Computed values

The reaction O-[C4H12NSi]* + AlMe2(OiPr) → O-AlMe(OiPr)* + [C4H12NSi]Me (AlMe2(OiPr) = isopropoxodimethylaluminium) at a full inhibitor layer of bis(dimethylamino)dimethylsilane (bound by SiMe2(NMe2)2 + H* → SiC4H12N* + C2H7N; 2.1 per nm²) on a-SiO2 (4.1 OH/nm²) (1.45 nm² supercell, gas pressure 10 Pa) was studied in transition-state theory on optB88-vdW//r2SCAN+rVV10 (remark: not checked against measurements; one patch of a glass that a learned potential made; the slab has a lower form; with estimated vibrations), where its log10 of the site-normalized net reaction rate in s⁻¹ at 150 °C, with competing channels neglected equals -11.6, its log10 of the site-normalized net reaction rate in s⁻¹ at 250 °C, with competing channels neglected equals -9.8 and its log10 of the site-normalized net reaction rate in s⁻¹ at 350 °C, with competing channels neglected equals -8.8.
Within r2SCAN ΔSCF, a Ga atom (with a share of the trapped electrons; neighbours O at 1.85, 1.87 and 1.98 Å; nearest metal In at 2.67 Å; 4.91 Å from the defect) at an O vacancy holding one H (charge -1; as H on metal; the missing O was bonded to 3 In and 1 Ga; nearest metals Ga at 1.7 Å, In at 2.4 Å, In at 2.6 Å, In at 2.9 Å and In at 3.4 Å) in a-InGaZnO (In:Ga:Zn = 3:1:1) (remark: not checked against measurements; a learned potential made the glass; it may ionize in a larger cell; metals trap two of the electrons, and in HSE06 such forms are almost never as stable as charge +1; includes a lasting rearrangement of the glass; without the cell's charged background, about 0.2 eV higher per unit of positive charge) is found to have a Ga 2p BE shift vs. mean Ga BE of the defect-free film of -0.83 eV.
Within rev-vdW-DF2, the reaction SiClCH3* → SiCH3* + Cl* on Si-terminated hexagonal MoSi2(10-11) (remark: this method missed its lab check; the saddle has no imaginary mode on a rigid slab; the surface itself rearranges) is found to have an activation barrier relative to the adsorbed reactant of 0.12 eV.
gaseous Ru(CO)2(N2) (name: dicarbonyl(dinitrogen)ruthenium) was studied in ωB97M-V//ωB97X-D3(BJ) (remark: not checked against measurements), where its VIE equals 7.21 eV, its vertical electron affinity (VEA) equals 1.05 eV, its EA_adiab equals 1.27 eV and its vertical electron detachment energy of the anion equals 1.57 eV.
An O atom (bonded to 2 In and 1 Ga at 1.83 to 2.07 Å) in amorphous InGaZnO4 (defect-free, quenched sample 3) was studied in r²SCAN (remark: such values missed their lab check; a learned potential made the glass), where its oxygen-17 quadrupolar coupling C_Q equals 5.19 MHz and its asymmetry parameter of the nuclear quadrupole interaction equals 0.28.
polar orthorhombic (Pca21) ZrO2 with N on 3.12% of the anion sites and compensating vacancies on 1.56% of the O sites ((001) film at -2% biaxial strain, Zr32O61N2 cell, single domain, axis 1 the long one and 3 along the polarization as counted from fluorite) was studied in GGA-PBEsol (remark: not checked against measurements; functionals disagree widely), where its 33 component of the piezoelectric stress tensor e equals -0.55 C/m2.
tetragonal (P42/nmc) ZrO2 with La on 6.25% of the cation sites and compensating vacancies on 1.56% of the O sites (clamped to the polar phase's (111) plane at -3% biaxial strain, in its own lowest orientation, one quasi-random Zr30La2O63 cell) was studied in DFT-LDA (remark: not checked against measurements), where its pseudocubic short-axis length equals 5.047 Å, its intermediate pseudo-cubic cell parameter equals 5.059 Å and its longest edge of the pseudocubic cell equals 5.140 Å.
vacant Te site in free-standing monolayer 2H-MoTe2 was studied in rev-vdW-DF2 (remark: not checked against measurements), where its ΔEf (q = 0, solid Te reference) equals 2.41 eV, its neutral defect formation energy (Mo-rich) equals 2.14 eV and its neutral defect formation energy (Te-rich) equals 2.41 eV.